With HISS, we obtain for a vacant O site with NH introduced, near the interface of amorphous HfO₂ on amorphous In₂O₃ (within non-crystalline HfO₂, 1.0 Å from interface no. 1) (remark: one site in one model; shallow levels aren't counted; the passivant doesn't stay bonded at the defect; the defect moves or rebonds away from this site; a nearby site is lower; a lower state of another sort isn't counted; includes a wider rearrangement of the stack; a more oxidized form may be more stable; its depth differs with its charge) a thermodynamically stable charge state with E_F at the valence band maximum of amorphous In₂O₃ of 6 e.